AlN, Mg substitutional on Al next to a N vacancy, charge +1, spin 1/2, about Cs symmetry, nucleus: Al with 4 N at 1.86 to 1.92 Å, 2.97 Å from the atom with the most spin, mean of 2 alike by DD-PBE0 on HSE06 geometries (remark: rough, as it's sensitive to the k-mesh; the isotropic part lacks core polarization) → isotropic ²⁷Al hyperfine coupling a 9.18 MHz, axial ²⁷Al hyperfine coupling b (A∥ = a + 2b) 0.64 MHz